DFT results

| Crystal | Case | Method | d(Sr-N), centre to ligand [Å] | IAO partial charge of the central Sr atom [e] | Bader partial charge on the Sr centre [e] |
|---|---|---|---|---|---|
| gaseous Sr(triaz)2 | triaz: 1,3-diisopropyltriazenido | PBE0-D3(BJ) | 2.489 | 1.68 | 1.64 |